Simulation summary

* amorphous Zn<sub>25.7</sub>Ga<sub>14.2</sub>Si<sub>4.4</sub>O<sub>55.8</sub>: r2SCAN+rVV10 (remark: a learned potential made the glass) mean Born charge (Ga) 2.84 e, mean Born charge (O) -1.94 e, mean Born charge (Si) 3.22 e, mean Born charge (Zn) 2.09 e
* amorphous Al<sub>20.8</sub>Hf<sub>6.8</sub>La<sub>6</sub>Ti<sub>4.2</sub>O<sub>62.2</sub>: r2SCAN+rVV10 (remark: a learned potential made the glass) mean Born charge (Al) 2.86 e, mean Born charge (Hf) 4.68 e, mean Born charge (La) 4.15 e, mean Born charge (O) -2.17 e, mean Born charge (Ti) 4.41 e
* amorphous Y29Hf28Al25La18 oxide: r2SCAN+rVV10 (remark: a learned potential made the glass) mean Born charge (Al) 2.74 e, mean Born charge (Hf) 4.73 e, mean Born charge (La) 4.13 e, mean Born charge (O) -2.34 e, mean Born charge (Y) 3.75 e
* amorphous Si<sub>29.8</sub>Sr<sub>2.8</sub>Al<sub>2.1</sub>O<sub>65.4</sub>: r2SCAN+rVV10 (remark: a learned potential made the glass; the cells have voids) mean Born charge (Al) 2.71 e, mean Born charge (O) -1.65 e, mean Born charge (Si) 3.21 e, mean Born charge (Sr) 2.44 e